1. strontium iodide (SrI₂) [Pbca, #61], (0 1 0) surface plane, 7.6-Å-thick slab: HISS theoretical smallest valence-to-conduction band gap at the same k-point 5.196 eV
2. Sc₅Sb₂As₂S [Imm2, #44]: r2SCAN ρ_calc 4.896 g cm⁻³, mean nearest-neighbour (NN) spacing 2.747 Å, a-axis lattice constant 3.943 Å, unit cell dimension b 5.637 Å, c-axis length 19.84 Å, mean bond length at the As site for 6-fold coordination 2.777 Å
3. Cs5HBr4 [I4/mmm], (110) surface, 10.7 Å film: HSE06 theoretical electronic band gap 3.38 eV
4. K4BeP2 [R-3m], (11-20) surface, 8.3 Å film: HSE06 ionisation energy 2.99 eV